According to PBEsol+DMFT, Ni5InAs [P4/mmm] has a largest lasting moment of a d shell in the paramagnet of 0.058 μB, a largest instantaneous moment of a d shell of 0.985 μB and a mass enhancement of the quasiparticles of 1.424. According to PBEsol+DMFT, V$_3$PtB$_4$ [Pmmm] (-1.5% (001) biaxial strain) has a largest lasting moment of a d shell in the paramagnet of 0.273 μB, a largest instantaneous moment of a d shell of 1.818 μB and a mass enhancement of the quasiparticles of 1.221. According to PBEsol+DMFT, FeSi2 [Fm-3m] (+1.5% biaxial strain in the (111) plane, other dimensions held) has a largest lasting moment of a d shell in the paramagnet of 0.335 μB, a largest instantaneous moment of a d shell of 1.624 μB and a mass enhancement of the quasiparticles of 1.377. At the PBEsol+DMFT level, MnFeCo$_3$Ni$_3$ [C2/m] (using the MnFePd$_3$Ni$_3$ cell parameters) shows a largest lasting moment of a d shell in the paramagnet of 3.617 μB and a largest instantaneous moment of a d shell of 3.755 μB.